First-principles data

amorphous HfO2 with 6.7×10¹⁴ OH/cm², reaction O-H* + HfI4 → O-HfI3* + HI at a full inhibitor layer of bis(dimethylamino)dimethylsilane (bound by SiMe2(NMe2)2 + H* → SiC4H12N* + C2H7N; 1.7 per nm²), 10 Pa gas pressure, 1.19 nm² cell; transition-state theory on HSE06-D3(BJ)//r2SCAN+rVV10 (remark: not checked against measurements; includes a rearrangement of the surface; one patch of a glass that a learned potential made; other bonds change too; with estimated vibrations); kB T² d ln k_des/dT for the gaseous product at 250 °C: 0.49 eV; log10[k_des(product) (s⁻¹)] at 250 °C: 10.8
amorphous SiO2 with 4.1×10¹⁴ OH/cm², reaction [C4H9O3P]H* + Hf(MeCp)2Me(OMe) → [C4H9O3P]Hf(MeCp)2(OMe)* + CH4 (Hf(MeCp)2Me(OMe) = methoxo(methyl)bis(methylcyclopentadienyl)hafnium) at a full inhibitor layer of butylphosphonic acid (bound by BuPO3H2 + OH* → PC4H10O3* + H2O; 3.4 per nm²), 10 Pa gas pressure, 1.45 nm² cell; transition-state theory on r2SCAN+rVV10 (remark: not checked against measurements; a spectator ligand has slipped on or left its metal; one patch of a glass that a learned potential made; the separated products may be too high; the slab has a lower form; with estimated vibrations); kB T² d ln k_des/dT for the gaseous product at 250 °C: 0.81 eV; log₁₀ of the Arrhenius prefactor for desorption of the gaseous reaction product, in s⁻¹, at 250 °C: 14.6; log10[k_des(product) (s⁻¹)] at 250 °C: 6.8
a-Si3N4 with 4.3 NH2/nm² and 4.3 NH/nm², reaction Co(CO)3(NO) → Co(CO)2(NO)* + CO, 10 Pa gas pressure, 1.16 nm² cell; transition-state theory on HSE06-D3(BJ)//r2SCAN+rVV10 (remark: not checked against measurements; its edge-sharing tetrahedra may be unusually reactive; its electronic state is in doubt; one patch of a glass that a learned potential made; the slab has a lower form); kB T² d ln k_des/dT for the gaseous product at 250 °C: 0.15 eV; log10[k_des(product) (s⁻¹)] at 250 °C: 12.4
amorphous Al2O3 with 7.2×10¹⁴ OH/cm², reaction O-H* + AlMe3 → O-AlMe2* + CH4 (AlMe3 = trimethylaluminium), 10 Pa gas pressure, 1.11 nm² cell; transition-state theory on r2SCAN+rVV10 (remark: not checked against measurements; one patch of a glass that a learned potential made; the slab has a lower form); kB T² d ln k_des/dT for the gaseous product at 250 °C: 0.09 eV; log₁₀ of the Arrhenius prefactor for desorption of the gaseous reaction product, in s⁻¹, at 250 °C: 13.1; log10[k_des(product) (s⁻¹)] at 250 °C: 12.2